Simulation summary

Compound  Symmetry  Case  Method  Remark  Solution energy of Co relative to bulk Co [eV]
titanium monosilicide  Pnma  Co at an interstitial site  optB86b-vdW on r2SCAN geometries  not checked against measurements  1.44